Calculated properties

Compound & System & Theory & Remark & ε_xx^∞ (x ⊥ c) & Electronic dielectric constant along [0001] \\
\hline
(Zn, Si)-codoped w-AlN with Zn on 4.17% and Si on 4.17% of cation sites & stress-free, one quasi-random Al44Zn2Si2N48 cell & HSE06 hybrid DFT & the same calculation in r2SCAN+rVV10 missed its lab check & 4.18 & 4.36 \\
wurtzite AlN with substitutional Mg (4.17% of cations) and substitutional O (4.17% of anions) & stress-free, one quasi-random Al46Mg2N46O2 cell & DFT (PBEsol) & the same calculation in r2SCAN+rVV10 missed its lab check & 4.49 & 4.71 \\
wurtzite AlN with Zn on 12.5% of the cation sites and Hf on 12.5% of the cation sites & stress-free, one quasi-random Al36Zn6Hf6N48 cell & DFT (PBEsol) & the same calculation in r2SCAN+rVV10 missed its lab check & 5.28 & 5.62 \\
(Na, Al)-codoped w-ZnO with Na on 4.17% and Al on 4.17% of cation sites & stress-free, one quasi-random Zn44Na2Al2O48 cell & r2SCAN meta-GGA & the same calculation in r2SCAN+rVV10 missed its lab check & 4.13 & 4.19 \\
wurtzite GaN with Sc on 29.2% of the cation sites & stress-free, one quasi-random Ga34Sc14N48 cell & r²SCAN+rVV10 & this method missed its lab check & 5.71 & 5.86 \\
(Mg, Ti)-codoped w-AlN with Mg on 16.7% and Ti on 16.7% of cation sites & (0001) film at -2% biaxial strain, one quasi-random Al32Mg8Ti8N48 cell & r2SCAN meta-GGA & the same calculation in r2SCAN+rVV10 missed its lab check & 4.91 & 5.20 \\
wurtzite AlN with Zn on 16.7% of the cation sites and Si on 16.7% of the cation sites & (0001) film at -3% biaxial strain, one quasi-random Al32Zn8Si8N48 cell & r2SCAN meta-GGA & the same calculation in r2SCAN+rVV10 missed its lab check & 4.39 & 4.68 \\
wurtzite AlN with Gd on 33.3% of the cation sites & (0001) film at -2% biaxial strain, one quasi-random Al32Gd16N48 cell & DFT-LDA & the same calculation in r2SCAN+rVV10 missed its lab check & 5.95 & 5.97 \\
(Ca, Ti)-codoped w-GaN with Ca on 16.7% and Ti on 16.7% of cation sites & stress-free, one quasi-random Ga32Ca8Ti8N48 cell & r²SCAN+rVV10 & this method missed its lab check & 6.03 & 6.17 \\
wurtzite GaN with Mg on 33.3% of the cation sites and Nb on 16.7% of the cation sites & stress-free, one quasi-random Ga24Mg16Nb8N48 cell & r2SCAN meta-GGA & the same calculation in r2SCAN+rVV10 missed its lab check & 5.78 & 6.07 \\
In-substituted wurtzite Al0.67Sc0.33N (12.5% cation-site substitution) & stress-free, one quasi-random Al26Sc16In6N48 cell & DFT (PBEsol) & the same calculation in r2SCAN+rVV10 missed its lab check & 5.69 & 6.03 \\
wurtzite GaN with Sr on 4.17% of the cation sites and Ti on 4.17% of the cation sites & stress-free, one quasi-random Ga44Sr2Ti2N48 cell & DFT (PBEsol) & the same calculation in r2SCAN+rVV10 missed its lab check & 6.13 & 6.35 \\